DFT results

Hf1 Sn2 [Cmcm] by r²SCAN → worst-axis ρ0λ 47.8 ×10⁻¹⁶ Ω m²
Au1 Hf5 Ru4 [P4/mmm] by r²SCAN → worst-axis ρ0λ 29.6 ×10⁻¹⁶ Ω m²
Eu1 Ni2 P4 [Fddd] by r²SCAN → worst-axis ρ0λ 39.5 ×10⁻¹⁶ Ω m²
Ni1 Pd2 Pt5 [I4/mmm] by r²SCAN → worst-axis ρ0λ 10.3 ×10⁻¹⁶ Ω m², degree of spin polarization of the current 3 %